Relaxed structures from a DFT study of interstitial H near the interface of HfO2 on In-terminated InAs(001)

They can include metastable forms and reference structures, such as a clean host or a free molecule. Learned potentials proposed many of the starting structures, and made any amorphous part.

A periodic cell (As80H5Hf84In96O190, charge +1), relaxed in HSE06:
455
Lattice="12.2171 12.2171 0 -12.2171 12.2171 0 -0.5656 0.4822 28.2393" pbc="T T T"
O -11.303 12.957 0.042
O 0.905 12.961 0.052
In -6.325 15.505 0.235
In 5.892 15.514 0.236
In -0.134 2.747 0.273
In -0.151 14.97 0.273
In -3.613 6.882 0.427
In -3.616 19.093 0.422
In -2.916 11.896 0.463
In 9.302 11.899 0.459
In 2.728 6.536 0.774
In -9.348 12.319 0.766
In 2.869 12.327 0.762
In 2.73 18.752 0.788
As -1.57 7.957 1.631
As -1.575 20.171 1.629
As 1.213 4.631 1.75
As -4.851 4.91 1.74
As -4.852 17.121 1.738
As -4.856 10.798 1.799
As 7.361 10.796 1.791
As 1.209 16.847 1.752
As -7.704 8.028 1.877
As 4.509 8.024 1.875
As -1.835 13.83 1.861
As 10.385 13.832 1.855
As -7.652 13.902 1.941
As 4.569 13.903 1.94
As 1.311 10.7 2.05
As 1.306 22.916 2.056
In -0.323 6.229 3.227
In -0.325 18.447 3.227
In 2.897 3.236 3.281
In -3.201 9.288 3.266
In 9.013 9.287 3.263
In -3.357 15.506 3.276
In 2.897 15.45 3.278
In 8.862 15.507 3.274
In -6.333 6.345 3.386
In 5.883 6.343 3.382
In -6.242 12.335 3.446
In 5.976 12.332 3.441
In -0.217 12.351 3.388
In 11.995 12.353 3.391
In 2.895 9.277 3.523
In 2.896 21.494 3.527
As 1.351 1.708 4.828
As -1.778 4.728 4.834
As 1.272 7.679 4.844
As 1.353 13.923 4.826
As -1.778 16.944 4.835
As 1.272 19.894 4.845
As 4.345 4.787 4.861
As -4.734 7.824 4.866
As 7.481 7.823 4.863
As -1.773 10.839 4.882
As 10.439 10.838 4.881
As -4.76 13.941 4.899
As 7.457 13.94 4.895
As 4.344 17.002 4.859
As -7.792 10.853 4.979
As 4.425 10.852 4.975
In -0.19 3.22 6.346
In -0.203 9.287 6.344
In -0.187 15.435 6.344
In -0.206 21.504 6.342
In -3.267 6.263 6.387
In 2.807 6.251 6.426
In -6.248 9.317 6.443
In 5.965 9.316 6.442
In -9.374 12.408 6.396
In -3.249 12.384 6.418
In 2.844 12.405 6.395
In 8.962 12.383 6.417
In -6.339 15.463 6.373
In 5.877 15.459 6.371
In -3.268 18.481 6.384
In 2.808 18.463 6.426
As -1.691 1.684 7.894
As -1.723 7.778 7.902
As 4.38 7.786 7.907
As 1.351 10.802 7.874
As -1.685 13.901 7.896
As 4.345 13.949 7.919
As -7.872 13.953 7.918
As -4.821 16.992 7.908
As 7.394 16.988 7.906
As -1.727 19.996 7.902
As 4.382 20 7.904
As 1.349 23.02 7.871
As 1.27 4.756 7.954
As -4.735 10.842 7.98
As 7.475 10.843 7.98
As 1.274 16.966 7.956
In -3.233 3.249 9.349
In -3.227 15.47 9.347
In -9.336 9.309 9.44
In 2.877 9.307 9.448
In -0.185 12.31 9.387
In -6.345 12.387 9.39
In 5.865 12.383 9.398
In -0.19 24.526 9.381
In 2.824 3.256 9.458
In -0.224 6.315 9.497
In 5.876 6.288 9.466
In -3.209 9.265 9.487
In 2.824 15.461 9.466
In -0.221 18.531 9.49
In 5.875 18.5 9.465
In -3.218 21.48 9.486
As -4.767 13.941 10.81
As 7.443 13.939 10.816
As 1.268 1.678 10.894
As 1.276 13.884 10.915
As -1.815 4.8 10.966
As 4.3 4.833 11.008
As -4.794 7.77 11.022
As 1.329 7.838 11.037
As -1.567 10.707 10.979
As -7.792 10.818 10.954
As 4.417 10.816 10.968
As -1.806 17.019 10.965
As 4.302 17.043 11.009
As -4.801 19.991 11.031
As 1.334 20.055 11.027
As -1.575 22.923 10.973
In -3.252 12.286 12.171
In 8.956 12.279 12.172
In -9.387 12.372 12.344
In -6.229 15.532 12.314
In 5.981 15.523 12.328
In -0.29 3.205 12.376
In 2.822 12.352 12.383
In -0.281 15.429 12.38
In -3.296 6.28 12.613
In 2.786 6.342 12.633
In -6.253 9.341 12.564
In 5.94 9.329 12.582
In -3.286 18.503 12.607
In 2.792 18.562 12.625
In -0.025 21.56 12.736
In -0.024 9.344 12.754
As -7.739 13.912 13.66
As -1.981 13.921 13.73
As 4.473 13.906 13.681
As 10.228 13.912 13.73
As -4.512 10.828 13.902
As 7.683 10.83 13.905
As 1.237 4.606 14.011
As 1.242 16.838 14.018
As -7.9 7.953 14.149
As -4.865 16.91 14.122
As 7.335 16.91 14.138
As -1.648 7.67 14.176
As 4.291 7.952 14.176
As 1.504 11.042 14.232
As -10.722 11.073 14.181
As -1.64 19.894 14.175
In -6.214 12.402 15.095
In 5.971 12.372 15.129
In -9.15 15.389 15.236
In 3.074 15.409 15.247
In -0.396 0.425 15.296
In -0.398 12.639 15.293
In -0.696 5.549 15.509
In 8.533 14.947 15.492
In -3.668 14.96 15.494
In -0.687 17.781 15.527
In -6.627 18.299 15.47
In 5.591 18.319 15.501
In -2.844 9.502 15.637
In -2.856 21.734 15.607
In -8.949 9.795 15.821
In 3.23 9.72 15.942
O -1.161 10.805 16.039
O -1.15 23.014 16.044
O -2.117 4.125 16.114
O 3.911 4.911 16.053
O -2.117 16.366 16.134
O 3.898 17.158 16.082
O 5.14 10.824 16.228
O -7.067 10.871 16.203
O -5.517 13.939 16.424
O 6.675 13.921 16.44
O -9.531 13.936 16.599
O 2.714 13.962 16.621
O -0.158 1.952 16.798
O -0.149 14.191 16.79
H -3.98 9.306 16.919
H 8.294 9.302 16.941
O -2.793 13.935 17.188
O 9.409 13.924 17.183
O 1.594 21.555 17.195
O 1.571 9.275 17.305
O 5.632 6.337 17.622
O -3.759 6.526 17.646
O -1.292 8.342 17.597
O -1.251 20.544 17.63
O -0.427 5.37 17.686
O -8.032 9.054 17.698
Hf -0.279 10.1 17.726
O -0.412 17.593 17.709
O 5.622 18.572 17.655
O -3.764 18.758 17.666
Hf -0.278 22.317 17.72
Hf -1.502 3.216 17.816
O 4.122 9.062 17.807
Hf -1.492 15.44 17.826
Hf -10.771 13.884 18.039
Hf 1.443 13.879 18.033
Hf 3.862 5.32 18.056
Hf 3.857 17.549 18.084
Hf -6.5 10.406 18.152
Hf 5.67 10.368 18.18
O -11.442 11.922 18.334
O 0.795 11.937 18.316
Hf -6.354 14.071 18.261
Hf 5.838 14.058 18.272
O -7.506 15.613 18.301
O 4.706 15.625 18.321
O 2.29 3.947 18.543
Hf -1.959 6.714 18.498
O -4.666 11.39 18.498
O 7.548 11.375 18.514
O -7.267 12.32 18.472
O 4.924 12.304 18.493
Hf -1.972 18.929 18.518
O -2.095 10.891 18.613
O 10.141 10.873 18.636
O 2.289 16.21 18.564
O 2.286 6.559 18.689
Hf -3.121 12.716 18.795
Hf 9.084 12.705 18.789
O 2.292 18.848 18.813
Hf 2.652 20.984 18.893
Hf -5.1 6.804 18.985
O -5.327 8.881 18.988
O 6.906 8.879 18.989
Hf -5.139 19.019 18.982
O -2.467 4.57 19.139
Hf 2.568 8.69 19.08
O 0.119 3.083 19.193
O 0.13 15.292 19.204
O -2.447 16.808 19.16
O 7.562 14.23 19.252
O -4.641 14.25 19.255
Hf 0.779 5.157 19.434
Hf 0.761 17.366 19.471
O -2.177 14.34 19.641
O 10.039 14.319 19.638
O 0.461 9.6 19.674
Hf -3.58 9.959 19.717
Hf 8.619 9.96 19.723
O 2.892 10.614 19.748
O -9.302 10.656 19.653
O -9.568 13.567 19.66
O 2.633 13.58 19.672
O 0.599 21.716 19.683
O -3.208 7.777 19.858
O -3.186 19.999 19.882
O 4.362 5.165 20.029
O -0.47 6.846 19.984
O 4.383 17.394 20.048
O -0.432 19.085 20.003
O -4.967 5.072 20.075
O -4.976 17.292 20.069
O 4.306 7.946 20.194
O -6.889 10.47 20.207
O 5.329 10.472 20.237
Hf -8.711 15.463 20.205
Hf 3.498 15.452 20.215
O -8.108 8.046 20.286
Hf -3.744 15.725 20.319
Hf 8.47 15.707 20.307
Hf -11.003 11.437 20.421
Hf 1.196 11.462 20.426
Hf -7.981 12.161 20.423
O -7.135 14.131 20.406
O 5.072 14.127 20.413
Hf 4.227 12.148 20.451
O -0.486 12.522 20.593
O -0.452 24.738 20.611
O -3.22 11.842 20.723
O 9.006 11.843 20.728
O 2.147 4.895 20.984
O 2.156 17.112 21.007
Hf -0.683 2.383 21.102
O 1.817 7.856 21.113
Hf -0.687 14.587 21.114
O -2.02 9.531 21.238
Hf -0.078 8.406 21.269
Hf -0.229 20.66 21.265
O -2.027 21.755 21.265
O -0.292 4.536 21.391
Hf 3.447 6.521 21.414
O -5.395 7.309 21.441
O -0.295 16.758 21.388
Hf 3.498 18.68 21.445
Hf -6.632 8.937 21.503
Hf 5.589 8.92 21.5
O -5.374 19.52 21.474
O -4.573 9.768 21.691
O 7.646 9.765 21.695
O 1.2 2.516 21.85
O -9.584 12.153 21.79
O 2.622 12.181 21.808
O 1.604 19.903 21.831
O -6.433 12.345 21.902
O 5.78 12.354 21.912
O 1.193 14.741 21.871
O -2.503 3.259 21.969
Hf -3.372 7.967 22.016
O -5.25 15.501 22.023
O -2.496 15.462 21.982
O 6.969 15.508 22.025
Hf -3.415 20.163 22.037
O -3.36 5.878 22.053
Hf -1.671 11.509 22.09
Hf 10.555 11.539 22.098
O -3.371 18.065 22.058
O 0.371 10.434 22.171
O -8.497 15.099 22.249
O 0.351 22.647 22.154
Hf -5.319 5.302 22.317
O 3.718 15.104 22.255
Hf -5.342 17.509 22.332
O -7.246 17.815 22.513
O 4.981 17.772 22.515
Hf -6.716 14.175 22.59
Hf 5.502 14.184 22.599
O -1.086 1.189 22.704
O -1.385 7.456 22.654
O -1.071 13.381 22.708
O -1.427 19.653 22.664
Hf -1.671 5.103 22.803
O -7.952 7.999 22.82
O 4.218 8.052 22.785
Hf -1.673 17.316 22.811
H 1.705 19.822 22.792
Hf 1.405 4.461 22.875
Hf 1.402 16.674 22.894
O -6.665 10.1 23.228
O 5.56 10.108 23.236
Hf -5.094 11.417 23.187
Hf 7.12 11.417 23.19
Hf -9.906 13.662 23.211
Hf 2.314 13.667 23.231
O 2.707 5.891 23.302
O 2.748 18.062 23.344
O -3.213 12.256 23.402
O 9.006 12.258 23.413
O 0.065 5.623 23.824
O 0.068 17.85 23.832
O -3.639 8.076 23.973
Hf -2.397 14.161 23.994
Hf 9.808 14.168 24.001
O -3.65 20.279 23.994
O -1.164 3.521 24.129
O -1.398 10.632 24.056
O -8.145 13.256 24.081
O -5.535 13.281 24.091
O 4.077 13.27 24.095
O 6.684 13.285 24.095
O -1.145 15.734 24.127
O -1.393 22.852 24.055
O 1.879 3.154 24.309
O -5.39 5.371 24.334
O -11.218 12.629 24.336
O 1.887 15.379 24.328
O -5.372 17.563 24.339
Hf 4.5 6.157 24.421
Hf 0.698 10.595 24.395
O 1 12.64 24.354
Hf 4.553 18.356 24.444
Hf 0.698 22.806 24.401
Hf -7.96 9.243 24.587
Hf 4.242 9.256 24.568
O -2.408 5.75 24.672
O 0.357 8.59 24.709
O -9.495 10.557 24.706
O 2.723 10.583 24.717
O -2.404 17.957 24.681
O 0.361 20.789 24.702
Hf -1.649 7.833 24.804
Hf -1.659 20.039 24.822
O -3.851 15.24 24.894
O 8.35 15.253 24.887
O -4.485 10.544 24.978
O 7.732 10.542 24.98
O -6.475 7.822 25.116
O 5.735 7.82 25.074
O 3.164 7.654 25.262
O 3.159 19.862 25.257
O -8.105 16.768 25.405
O 4.135 16.765 25.444
O -1.593 13.161 25.529
O 10.626 13.164 25.525
Hf -0.659 4.814 25.714
Hf -4.745 8.587 25.749
Hf 7.448 8.585 25.744
Hf -2.622 11.207 25.676
Hf 9.592 11.207 25.671
Hf -0.656 17.027 25.723
Hf -3.97 4.879 25.893
Hf -3.979 17.091 25.89
O -2.543 9.134 26.044
Hf 3.894 12.249 26.007
Hf -8.323 12.254 25.998
Hf -5.225 14.042 25.961
Hf 6.987 14.047 25.966
O -2.541 21.353 26.046
Hf 1.325 7.372 26.111
O -7.199 10.432 26.072
O 5.018 10.425 26.07
Hf 1.327 19.586 26.131
O 1.351 5.34 26.181
O -0.706 6.821 26.242
O 1.352 17.556 26.196
Hf 2.529 3.678 26.279
O 0.21 11.115 26.335
Hf -11.875 13.226 26.293
Hf 0.338 13.225 26.304
Hf 2.534 15.896 26.299
O -0.706 19.035 26.257
O 0.219 23.33 26.332
O -9.803 13.667 26.458
O 2.416 13.668 26.48
O 0.241 3.126 26.574
O -4.135 6.76 26.631
O 0.243 15.342 26.58
O -4.141 18.976 26.625
O -4.003 12.714 26.663
O 8.217 12.721 26.659
O -6.947 13.462 26.677
O 5.273 13.458 26.687
O -2.216 4.352 26.95
O -5.328 15.855 26.976
O 6.89 15.863 26.979
O -2.209 16.564 26.96
H 2.864 6.709 27.424
H 2.864 18.937 27.433
O -5.3 8.908 27.683
O 6.901 8.892 27.682
O -2.138 11.173 27.684
O 10.082 11.178 27.679
O 0.98 8.447 27.757
O 0.98 20.667 27.769
O -8.722 11.505 27.865
O 3.495 11.501 27.871
O -8.83 16.266 27.969
O 3.378 16.278 27.994
In -0.407 10.026 28.207
In -7.045 10.12 28.236
In 5.165 10.112 28.236
In -0.412 22.245 28.213

A periodic cell (As80H5Hf84In96O190, net moment 1 μB), relaxed in HSE06:
455
Lattice="12.2171 12.2171 0 -12.2171 12.2171 0 -0.5656 0.4822 28.2393" pbc="T T T"
O 0.901 12.961 0.045
O -11.317 12.966 0.054
In -6.317 15.509 0.232
In 5.911 15.507 0.231
In -0.178 2.78 0.253
In -0.167 14.974 0.254
In -3.611 6.89 0.41
In 9.313 11.89 0.448
In -3.607 19.102 0.412
In -2.91 11.892 0.457
In -9.342 12.337 0.748
In 2.872 12.336 0.74
In 2.731 6.538 0.777
In 2.732 18.754 0.805
As -1.57 7.961 1.625
As -1.566 20.177 1.623
As 1.207 4.635 1.744
As -4.841 4.911 1.735
As 1.208 16.842 1.749
As -4.843 17.127 1.734
As -4.854 10.792 1.79
As 7.369 10.794 1.787
As -7.693 8.03 1.875
As 4.515 8.027 1.874
As -1.832 13.827 1.86
As 10.384 13.828 1.854
As -7.647 13.907 1.938
As 4.573 13.904 1.933
As 1.321 10.707 2.043
As 1.321 22.923 2.043
In -0.325 6.233 3.223
In -0.323 18.448 3.223
In 2.893 3.238 3.272
In -3.2 9.285 3.263
In 9.019 9.285 3.26
In 2.899 15.449 3.276
In -3.355 15.504 3.273
In 8.863 15.503 3.273
In -6.326 6.34 3.383
In 5.887 6.343 3.379
In -6.24 12.331 3.438
In -0.212 12.348 3.384
In 5.979 12.33 3.435
In 12.004 12.352 3.38
In 2.896 9.278 3.52
In 2.9 21.495 3.521
As 1.355 1.706 4.824
As -1.776 4.726 4.833
As 1.273 7.679 4.843
As 1.356 13.921 4.826
As -1.775 16.943 4.833
As 1.275 19.895 4.842
As 4.346 4.784 4.856
As -4.732 7.821 4.866
As 7.486 7.821 4.863
As -1.773 10.838 4.879
As 10.447 10.838 4.876
As -4.76 13.938 4.896
As 7.457 13.937 4.895
As 4.347 16.999 4.858
As -7.789 10.852 4.977
As 4.429 10.851 4.974
In -0.187 3.217 6.344
In -0.205 9.285 6.345
In -0.185 15.433 6.344
In -0.203 21.503 6.343
In 2.808 6.245 6.423
In -3.265 6.26 6.387
In -6.249 9.313 6.444
In 5.969 9.313 6.441
In -9.373 12.405 6.395
In -3.251 12.38 6.417
In 2.847 12.402 6.395
In 8.967 12.379 6.415
In -6.341 15.458 6.372
In 5.878 15.456 6.373
In -3.265 18.478 6.386
In 2.809 18.462 6.425
As -1.684 1.678 7.894
As -1.725 7.776 7.906
As 4.382 7.78 7.904
As 1.351 10.799 7.874
As -7.872 13.948 7.921
As -1.684 13.897 7.894
As 4.347 13.945 7.922
As -4.822 16.986 7.906
As 7.395 16.985 7.909
As -1.723 19.993 7.903
As 4.381 19.997 7.906
As 1.351 23.017 7.874
As 1.274 4.748 7.956
As -4.738 10.839 7.982
As 7.482 10.837 7.98
As 1.275 16.965 7.957
In -3.228 3.244 9.348
In -3.228 15.464 9.347
In 2.879 9.301 9.446
In -0.187 12.304 9.389
In -6.35 12.38 9.4
In 5.869 12.377 9.399
In 2.879 21.519 9.448
In -0.187 24.521 9.389
In 2.822 3.243 9.47
In -0.22 6.311 9.498
In 5.876 6.281 9.467
In -3.215 9.259 9.495
In 2.823 15.458 9.469
In -0.219 18.529 9.497
In 5.875 18.497 9.469
In -3.212 21.475 9.494
As -4.766 13.934 10.811
As 7.453 13.929 10.812
As -10.943 13.877 10.914
As 1.275 13.877 10.915
As -1.809 4.795 10.964
As 4.299 4.827 11.011
As -4.804 7.769 11.033
As 1.33 7.838 11.037
As -1.571 10.704 10.98
As -7.797 10.809 10.965
As 4.423 10.805 10.963
As -1.809 17.015 10.964
As 4.299 17.041 11.012
As -4.802 19.985 11.032
As 1.332 20.053 11.038
As -1.569 22.918 10.981
In -3.263 12.272 12.184
In 8.955 12.268 12.186
In -6.231 15.521 12.317
In 5.986 15.515 12.316
In -0.29 3.199 12.382
In -9.394 12.343 12.382
In 2.825 12.34 12.377
In -0.288 15.42 12.381
In -3.293 6.276 12.609
In 2.789 6.345 12.637
In -6.268 9.334 12.591
In 5.952 9.332 12.591
In -3.292 18.495 12.613
In 2.79 18.558 12.64
In -0.024 9.346 12.758
In -0.021 21.562 12.76
As -7.729 13.891 13.663
As -1.986 13.911 13.733
As 4.492 13.881 13.662
As 10.234 13.904 13.736
As -4.512 10.811 13.917
As 7.71 10.802 13.92
As 1.238 4.61 14.01
As 1.239 16.824 14.014
As -4.875 16.903 14.126
As 7.345 16.898 14.122
As -1.647 7.667 14.172
As -7.922 7.952 14.178
As 4.295 7.953 14.179
As -10.712 11.043 14.236
As 1.504 11.044 14.233
As -1.643 19.885 14.176
In -6.226 12.367 15.12
In 5.994 12.356 15.12
In -9.135 15.395 15.216
In 3.081 15.381 15.214
In -0.396 0.421 15.315
In -0.394 12.646 15.307
In -0.696 5.552 15.514
In -3.679 14.95 15.497
In 8.536 14.942 15.494
In -0.696 17.771 15.519
In -6.625 18.304 15.485
In 5.595 18.3 15.478
In -2.824 9.482 15.668
In -2.817 21.697 15.677
In -8.981 9.725 15.949
In 3.235 9.726 15.948
O -1.153 10.806 16.035
O 3.926 17.108 16.046
O -2.132 4.141 16.115
O 3.918 4.906 16.058
O -2.125 16.356 16.117
O -1.152 23.02 16.051
O -7.073 10.831 16.22
O 5.147 10.822 16.224
O -5.535 13.918 16.436
O 6.685 13.907 16.434
O 2.691 13.941 16.584
O -9.52 13.954 16.587
O -0.16 1.987 16.788
O -0.161 14.194 16.796
H -3.992 9.32 16.921
H 8.23 9.316 16.927
O -2.811 13.944 17.192
O 9.409 13.938 17.191
O 1.574 9.277 17.307
O 1.572 21.492 17.312
O 5.629 6.332 17.634
O -1.308 8.358 17.588
O 5.626 18.543 17.625
O -1.3 20.572 17.608
O -0.434 5.383 17.683
O -3.785 6.551 17.658
Hf -0.274 10.116 17.732
O -0.434 17.6 17.688
O -3.766 18.76 17.671
Hf -1.512 3.238 17.823
O -8.079 9.067 17.8
O 4.129 9.065 17.807
Hf -1.508 15.453 17.828
Hf -0.27 22.329 17.753
Hf -10.769 13.925 18.018
Hf 1.451 13.92 18.024
Hf 3.87 5.302 18.067
Hf 3.872 17.505 18.052
Hf -6.536 10.375 18.174
Hf 5.683 10.37 18.179
O -11.425 11.96 18.287
O 0.789 11.95 18.302
Hf -6.37 14.046 18.273
Hf 5.849 14.034 18.271
O -7.52 15.588 18.31
O 4.701 15.576 18.303
O 2.281 3.933 18.549
Hf -1.982 6.731 18.503
O -4.679 11.407 18.52
O 7.537 11.405 18.526
O -7.298 12.301 18.491
O 4.914 12.293 18.494
O 2.286 16.133 18.543
Hf -1.965 18.947 18.528
O -2.097 10.907 18.608
O 10.118 10.905 18.619
O 2.301 18.75 18.643
O 2.297 6.551 18.685
Hf -3.137 12.724 18.8
Hf 9.082 12.723 18.804
Hf -5.145 6.82 18.986
O -5.297 8.897 18.98
O 6.917 8.892 18.986
Hf -5.131 19.03 18.991
O -2.474 4.601 19.14
Hf 2.577 8.69 19.08
Hf 2.577 20.91 19.077
O 0.106 3.106 19.195
O 0.109 15.321 19.199
O -2.47 16.81 19.151
O -4.659 14.256 19.268
O 7.557 14.255 19.267
Hf 0.771 5.175 19.433
Hf 0.783 17.398 19.425
O -2.193 2.14 19.641
O -2.185 14.346 19.645
O 0.465 9.623 19.671
Hf -3.577 9.973 19.718
Hf 8.641 9.97 19.727
O -9.617 13.529 19.668
O 2.606 13.521 19.67
O 0.475 21.866 19.693
O -9.311 10.611 19.754
O 2.901 10.6 19.76
O -3.2 7.791 19.864
O -3.202 20.008 19.874
O 4.353 5.136 20.043
O -0.465 6.866 19.974
O 4.355 17.345 20.032
O -0.459 19.059 20.006
O -4.98 5.095 20.08
O -4.983 17.301 20.079
O -7.85 7.915 20.171
O 4.328 7.932 20.188
O -6.872 10.468 20.236
O 5.34 10.466 20.239
Hf 3.481 15.445 20.219
Hf -8.738 15.451 20.221
Hf -3.75 15.731 20.322
Hf 8.464 15.735 20.317
Hf -10.996 11.53 20.384
Hf 1.217 11.506 20.395
O -7.166 14.121 20.42
O 5.053 14.116 20.42
Hf -7.977 12.138 20.453
Hf 4.235 12.136 20.456
O -0.485 12.532 20.59
O 11.723 12.555 20.563
O -3.211 11.855 20.733
O 9 11.854 20.739
O 2.137 4.915 20.983
O 2.14 17.128 20.976
O 1.869 20.074 20.991
Hf -0.687 2.389 21.1
O 1.83 7.865 21.099
Hf -0.684 14.602 21.106
O -2 9.543 21.235
Hf -0.066 8.427 21.262
Hf -0.037 20.645 21.311
O -1.994 21.753 21.257
O -0.295 4.55 21.394
Hf 3.455 6.524 21.41
O -0.291 16.747 21.412
Hf 3.462 18.74 21.391
O -5.34 7.321 21.479
Hf -6.607 8.917 21.494
Hf 5.608 8.917 21.5
O -5.35 19.531 21.471
O -4.549 9.778 21.695
O 7.667 9.773 21.697
O 1.216 2.537 21.835
O -9.567 12.198 21.817
O 2.64 12.183 21.819
O 1.219 14.742 21.836
O -6.417 12.357 21.907
O 5.796 12.355 21.907
O -2.5 3.254 21.983
O -3.343 5.869 22.046
Hf -3.348 7.969 22.01
O -5.253 15.517 22.028
O -2.501 15.461 21.987
O 6.964 15.521 22.022
O -3.353 18.07 22.046
Hf -3.354 20.176 22.012
Hf -1.651 11.519 22.084
Hf 10.573 11.522 22.077
O 0.389 10.453 22.168
O 0.381 22.758 22.16
Hf -5.318 5.321 22.328
O -8.49 15.133 22.266
O 3.725 15.131 22.265
Hf -5.326 17.532 22.33
O -7.23 17.843 22.516
O 4.994 17.847 22.51
Hf -6.709 14.187 22.594
Hf 5.506 14.189 22.591
O -1.053 1.181 22.702
O -1.366 7.462 22.653
O -1.055 13.396 22.709
O -1.406 19.653 22.672
Hf -1.665 5.105 22.809
O -8.009 8.076 22.767
O 4.217 8.071 22.778
Hf -1.664 17.318 22.809
Hf 1.406 4.479 22.874
Hf 1.412 16.688 22.87
O -6.64 10.111 23.234
O 5.581 10.111 23.236
Hf -5.076 11.414 23.167
Hf 7.145 11.417 23.162
Hf -9.888 13.696 23.213
Hf 2.32 13.679 23.22
O 2.716 5.901 23.302
O 2.716 18.123 23.287
H 0.728 20.512 23.327
O -3.193 12.252 23.414
O 9.032 12.251 23.425
O 0.073 5.64 23.83
O 0.077 17.842 23.838
O -3.62 8.071 23.974
Hf -2.395 14.164 23.986
Hf 9.833 14.166 23.989
O -3.649 20.273 23.981
O -1.14 3.524 24.13
O -1.382 10.629 24.054
O -8.132 13.288 24.095
O -5.518 13.291 24.087
O 4.083 13.282 24.092
O 6.701 13.294 24.08
O -1.155 15.739 24.14
O -1.37 22.848 24.054
O 1.881 3.182 24.315
O -5.35 5.35 24.341
O 1.877 15.39 24.315
O -5.357 17.563 24.345
Hf 4.502 6.163 24.422
Hf 0.713 10.602 24.378
O 1.013 12.648 24.351
O -11.203 12.67 24.35
Hf 4.499 18.381 24.412
Hf 0.722 22.877 24.354
Hf -7.967 9.264 24.551
Hf 4.252 9.263 24.557
O -2.393 5.75 24.682
O 0.374 8.6 24.71
O -9.483 10.595 24.695
O 2.738 10.594 24.713
O -2.401 17.961 24.689
O 0.385 20.792 24.69
Hf -1.634 7.841 24.802
Hf -1.686 20.018 24.811
O -3.841 15.244 24.905
O 8.385 15.244 24.899
O -4.476 10.541 24.971
O 7.742 10.543 24.966
O -6.477 7.826 25.056
O 5.74 7.822 25.066
O 3.173 7.664 25.262
O 3.164 19.88 25.261
O -8.097 16.776 25.412
O 4.115 16.775 25.398
O -1.588 13.165 25.526
O 10.639 13.168 25.528
Hf 9.603 11.206 25.65
Hf -0.641 4.822 25.714
Hf -4.75 8.582 25.718
Hf 7.453 8.594 25.729
Hf -2.617 11.205 25.662
Hf -0.643 17.028 25.72
Hf -3.969 4.879 25.88
Hf -3.979 17.092 25.888
O -2.535 9.136 26.041
Hf -8.315 12.259 25.997
Hf 3.904 12.251 25.995
Hf -5.218 14.04 25.958
Hf 7.003 14.041 25.952
O -2.541 21.352 26.034
Hf 1.335 7.384 26.113
O -7.201 10.435 26.059
O 5.03 10.43 26.065
Hf 1.352 19.569 26.146
O 1.364 5.353 26.186
O -0.693 6.83 26.244
O 1.365 17.554 26.206
O -0.686 19.046 26.245
Hf 2.535 3.686 26.287
O 0.226 11.12 26.329
Hf -11.875 13.235 26.312
Hf 0.339 13.225 26.294
Hf 2.542 15.887 26.284
O 0.243 23.336 26.317
O -9.795 13.674 26.483
O 2.425 13.668 26.482
O 0.259 3.137 26.58
O -4.139 6.76 26.623
O 0.258 15.345 26.576
O -4.13 18.983 26.619
O -3.998 12.712 26.661
O 8.225 12.713 26.654
O -6.937 13.462 26.684
O 5.285 13.459 26.676
O -2.186 4.353 26.969
O -5.323 15.857 26.978
O 6.9 15.857 26.972
O -2.191 16.568 26.97
H 2.874 6.722 27.429
H 2.867 18.931 27.446
O -5.31 8.9 27.66
O 6.906 8.896 27.672
O -2.13 11.175 27.676
O 10.098 11.177 27.665
O 0.989 8.456 27.762
O 0.992 20.665 27.773
O -8.715 11.506 27.864
O 3.505 11.504 27.864
O -8.824 16.281 27.977
O 3.407 16.276 27.968
In -0.397 10.038 28.196
In -7.041 10.119 28.217
In 5.172 10.116 28.226
In -0.391 22.257 28.193
